Simulation summary

Y3TaPt12 in P4/mmm was studied in DFT-r2SCAN, where its (ρλ)_max (worst transport axis) equals 21.7 ×10⁻¹⁶ Ω m². tetragonal Ti4NbGa3 in #140 was studied in DFT-r2SCAN, where its enthalpy of formation equals -0.5 eV/atom. Within DFT-r2SCAN, monoclinic BaMg3TiN4 in #8 is found to have a magnitude of e²qQ/h at the Ti site of 27.4 MHz and a Ti NQR frequency ν_NQR (highest line) of 5.81 MHz. Within DFT-r2SCAN, orthorhombic Nb6Mo5Pt in #71 is found to have an ε_2^inter(3 eV) of 22 and an ε_2^inter(5 eV) of 17. Ru2Rh2Pt in P-3m1 was studied in DFT-r2SCAN, where its bulk modulus B_0 equals 296 GPa. tetragonal YHfPd6 in #123 was studied in DFT-r2SCAN, where its ħω_p (intraband, unscreened) equals 3.94 eV, its smallest principal Drude plasma energy ħω_p equals 3.87 eV, its lowest plasmon energy ħω_pl equals 9.38 eV, its solar absorptance of an opaque sample equals 49 %, its visible light transmittance of a 10 nm film equals 11 % and its spectral extent of optical hyperbolicity equals 0.00 eV. CaMg2S3 in P-3m1 was studied in DFT-r2SCAN, where its shear modulus μ equals 48.8 GPa, its tensile modulus equals 120 GPa, its Poisson's coefficient ν equals 0.23, its ρ equals 2.64 g/cc, its bulk modulus under hydrostatic loading equals 72.7 GPa and its universal anisotropy index A^U equals 0.01. Within DFT-r2SCAN, orthorhombic Sc5Pd6In in #71 is found to have a volume per atom of 18 A^3/atom. Within DFT-r2SCAN, tetragonal Au3Cd in #139 is found to have an occupation n_5d per Au atom of 9.8, an Au 5d-band center vs. E_F (occupied states) of -4.56 eV, an occupation n_4d per Cd atom of 10 and a Cd 4d-band center vs. E_F (occupied states) of -9.43 eV. Within DFT-r2SCAN, In3SnO6 in R-3 is found to have a dip position in the reflection spectrum of 590 nm and a reflectivity at the dip of 0.0 %. cubic HfFe4Sn in #216 was studied in DFT-r2SCAN, where its magnetic moment on the hafnium atom equals -0.55 μ_B and its magnetic moment on the iron atom equals 2.70 μ_B. Within DFT-r2SCAN, orthorhombic Y3PdSi3 in #44 is found to have an Y 4d projected DOS at the Fermi level (states/eV per Y atom) of 0.94, a Pd 4d projected DOS at the Fermi level (states/eV per Pd atom) of 0.20 and a Si 3p projected DOS at the Fermi level (states/eV per Si atom) of 0.26. Within r2SCAN+U, U4PuO10 in R-3m is found to have a size of the spin moment per plutonium atom with spin-orbit interaction included of 3.83 μ_B and a net spin magnetic moment including spin–orbit interaction of 11.46 μB per formula unit. Tl3Sc3HfS8 in R-3m was studied in DFT-HSE06, where its calculated minimum vertical gap between the valence and conduction bands equals 1.58 eV, its calculated E_g (with SOC) equals 1.40 eV and its calculated E_g^dir (with SOC) equals 1.49 eV. orthorhombic NaPdNp2Se4 in #63 was studied in DFT-r2SCAN, where its total DOS at the Fermi energy calculated with SOC equals 0.45 per eV per atom. orthorhombic Ba3Sb in #62 was studied in r2SCAN+rVV10, where its enthalpy of formation equals -0.8 eV/atom.